First-principles data

When the 4H-SiC(0001̄) surface with every top C atom bearing one H, once 1.0 HCl/nm² have been adsorbed (surface unit cell of 0.98 nm²) is calculated with r2SCAN+rVV10 (remark: a rebuilt layer, which a real surface needn't reach; on the hexagonally stacked one of this polytype's two terraces), the number of broken back bonds in the cell is 1.
We ran r2SCAN on HSE06 geometries on a fluorine-for-oxygen substitution next to a zirconium-for-yttrium substitution (F_O–Zr_Y) in cubic Y₂O₃ (charge -1, spin 1/2, on the Y site with 6 O at a mean 2.28 Å, about C1 symmetry, nucleus: Y with 6 O at 2.24 to 2.38 Å, 3.71 Å from the atom with the most spin) (remark: hardly checked against measurements for such a metal; the orbital term is left out, and may be large; the isotropic part lacks core polarization) and found that its isotropic ⁸⁹Y hyperfine coupling a is -18.4 MHz and its axial ⁸⁹Y hyperfine coupling b (A∥ = a + 2b) is -3.08 MHz.
When the gas-phase ion-pair formation e⁻ + BCl2(hfac) → BCl2⁺ + hfac⁻ + e⁻ (hfac: hexafluoroacetylacetonato) is calculated with r2SCAN-D4//ωB97X-D3(BJ) (remark: not checked against measurements), the thermochemical threshold energy at 0 K is 8.72 eV.
When a Si atom (bonded to 4 O at 1.58 to 1.76 Å; 2.4 Å from the defect's centre; 6.0 Å into the amorphous SiO2 from the other interface) at interstitial H (charge +1; 4.9 Å into the amorphous SiO2 from the interface) in a stack of SiO2 on Si0.75Ge0.25(110) strained to Si is calculated with r2SCAN ΔSCF on HSE06 geometries (remark: atoms' shifts narrowly missed their lab check; one small model of the interface; a final state kept from drawing electrons into an empty level; the frozen core made Si's shifts 12% too large in test molecules), the core-level Si 2p binding-energy shift (relative to the same atom without the defect) is 1.99 eV.